Simulation summary

Ca2AsP7 [P1] was studied in DFT (r2SCAN), where its orientationally averaged effective hole mass (harmonic average) equals 0.574 m0, its Voigt–Reuss–Hill shear modulus equals 24.83 GPa, its Hill-averaged Young's modulus equals 64.12 GPa, its Poisson's ratio νH in the Hill approximation equals 0.291 and its longitudinal sound velocity vl (polycrystalline) equals 5.680 km/s.
rhombohedral ordered Hg0.4Zn0.6S0.4Te0.6 [R3m, No. 160] (+3% shear strain between [1-100] and [11-20]) was studied in PET-OMAD-S (machine-learned potential), where its elastic strain energy equals 1.517 meV atom⁻¹ and its shear stress component equals 0.600 GPa.
Within DFT (PBEsol), tetragonal As2In3N [I-4m2, No. 119] (remark: without LO-TO splitting) is found to have a maximum zone-center phonon frequency (no LO-TO splitting) of 381 cm⁻¹.
monoclinic ordered In0.5Ga0.5As [Cm, No. 8] was studied in DFT (r2SCAN), where its average of the 4 shortest interatomic distances from the As site equals 2.553 angstrom.
Mn2Fe2PdCo [P2/m] was studied in MACE-MPA-0 (machine-learned potential), where its lowest zone-centre optic mode frequency (negative when imaginary) equals 82.72 cm⁻¹.
Within DFT (PBEsol), tetragonal ordered Cd0.5Zn0.5GeBi2 [I-4, No. 82] is found to have a mean atomic volume of 32.7 Å3/atom.
Within DFT-LDA, cubic Ag3AuIn8 [Pm-3m, No. 221] is found to have a mean atomic volume of 22.4 Å3/atom.
Within DFT (r2SCAN), rhombohedral AsKLi6O6 [R-3m, No. 166] is found to have an orientationally averaged effective hole mass (harmonic average) of 1.722 m0.
rhombohedral C6Ca2MgN6O6 [R-3, No. 148] was studied in RS-DDH, where its calculated direct band gap equals 6.978 eV.
hexagonal rubidium dichloroiodate (RbICl2) [P63/mmc, No. 194] was studied in r²SCAN+SOC, where its orientationally averaged effective hole mass (harmonic average) equals 2.163 m0.
trigonal Al6AsP2Sb3 [P3m1, No. 156] (on the lattice of Ga6P2AsSb3) was studied in DFT (r2SCAN), where its average nearest-neighbour interatomic distance equals 2.480 angstrom and its average of the 4 shortest interatomic distances from the Al site equals 2.531 angstrom.
NiAs-type AlP [P63/mmc] was studied in GFN1-xTB (tight binding), where its lowest zone-centre optic mode frequency (negative when imaginary) equals 148.7 cm⁻¹.